DFT results

O-deficient site (V_O) with 2 H added, close to the a-SiO2/a-InGaZnO4 interface, 0.7 angstroms inside the InGaZnO4 (amorphous) from interface 2 by HISS (remark: one site in one model; a lower structure may be missing; the passivant doesn't stay bonded at the defect; includes a wider rearrangement of the stack; an unsure charge correction; its depth differs with its charge; not checked against measurements) → passivation reaction energy referenced to H2 molecules, with the Fermi level at mid-gap of amorphous InGaZnO4 (negative = exothermic) -3.74 eV